Simulation summary

When a (001)-oriented surface of KI (Fm-3m, #225) (7.2-Å-thick slab) is calculated with HSE06@PBE, the E_vac − E_VBM is 6.48 eV. When KI (Fm-3m) is measured, the ionisation energy is 7.19 eV (photoelectric threshold).
When a neutral vacancy on the C sublattice (V_C) in HgSnCO (R3m, #160) (64-atom cell, μ_i = μ_i(pure element)) is calculated with r2SCAN+D3(BJ) (remark: doubtful: it includes the strain energy of another functional's geometry), the E_f is 0.33 eV.
When SrPtGe3 (I4mm, #107) is calculated with GGA-PBEsol, the mean atomic volume is 20.3 Å3/atom.
When As2SSeBrCl (Pm, #6) is calculated with PBE+D3(BJ) (remark: doubtful), the directionally averaged hole effective mass (harmonic mean) is 2.011 m₀.
We ran PBE+D3(BJ) on rocksalt SnAs and found that its compression modulus is 70 GPa.
We ran r²SCAN on substitutional Cd on the In site (Cd_In) (next to 3 P and 1 Sb) in In4Al4P4Sb3As (R3m, #160) (1-in-8 replacement) (remark: doubtful: it includes the strain energy of another functional's geometry) and found that its substitution energy is 0.91 eV.
We ran GGA-PBE on substitutional Mn on the Cu site (Mn_Cu) in L10 NiCu (P4/mmm, #123) (1-in-16 replacement) and found that its a is 2.519 Å, its unit-cell edge length c is 3.570 Å, its average distance from the impurity site to the 12 nearest atoms is 2.521 Å and its volumetric strain based on volume per atom is 0.153 %.
We ran GGA-PBEsol on substitutional In on the Ga site (In_Ga) in ThGa2 (I41/amd, #141) (5% In doping, +1.6% biaxial strain in the (001) plane) and found that its a is 4.278 Å, its unit-cell edge length c is 14.53 Å, its average distance from the impurity site to the 3 nearest atoms is 2.543 Å and its volumetric strain based on volume per atom is 0.676 %.
When Si substituting for In in SbIn2Bi3 (P-6m2) (1 in 8) is calculated with GGA-PBE, the a is 4.270 Å, the unit-cell edge length c is 12.05 Å, the average distance from the impurity site to the 6 nearest atoms is 2.919 Å and the volumetric strain based on volume per atom is -2.044 %.
We ran MACE-MPA-0 (machine-learned potential) on substitutional Ag on the Ni site (Ag_Ni) in Fe3Ni (Fm-3m, #225) (1-in-8 replacement) and found that its substitution energy is 1.62 eV.
We ran GGA-PBEsol on In4GaSb3As2 (Cm, #8) and found that its D_calc is 5.641 g/cm³, its mean nearest-neighbor separation is 2.630 Å, its a is 22.96 Å, its unit-cell edge length b is 4.443 Å, its unit-cell edge length c is 6.257 Å and its β (conventional cell) is 105.6 degrees.
When a (10-10)-oriented surface of Zr3C2N (P-31m, #162) (9.7-Å-thick slab) is calculated with GGA-PBEsol, the mean nearest-neighbor separation is 2.206 Å, the film thickness measured between the outermost atomic centers is 8.036 Å and the smallest interatomic separation is 2.082 Å.
We ran GGA-PBEsol on a neutral vacancy on the Ti sublattice (V_Ti) (site 2 of 3) in Ti3PtSi4 (Pm, #6) (32-atom supercell) and found that its electronic DOS in a window of about ±0.4 eV centered on the Fermi energy is 0.558 states/eV per atom.
When Al6As2PSb3 (Cm, #8) is calculated with optB88-vdW, the mean atomic volume is 26.3 Å3/atom.
We ran GGA-PBEsol on a (100)-oriented surface of TiSi (Cmmm, #65) (7.2-Å-thick slab) and found that its mean nearest-neighbor separation is 2.618 Å, its film thickness measured between the outermost atomic centers is 5.473 Å and its smallest interatomic separation is 2.586 Å.
When a (001) surface slab of Pt2GeSi (≈11-Å-thick layer with the outermost Si substituted by C, indices in the ordered crystal's lattice basis) is calculated with vdW-DF-C09, the electron work function is 4.46 eV.